DFT (r2SCAN) run on Ca2Cu2Si in C2/c, monoclinic finished: bulk modulus = 61 GPa
r²SCAN+U+rVV10 run on α-oxovanadium(IV) sulfate finished: bulk modulus = 62 GPa
DFT (r2SCAN) run on Ba4Nb2O9 in P321, trigonal finished: bulk modulus = 80 GPa
DFT (r2SCAN) run on Ga3SiCN3 in P3m1 finished: bulk modulus = 205 GPa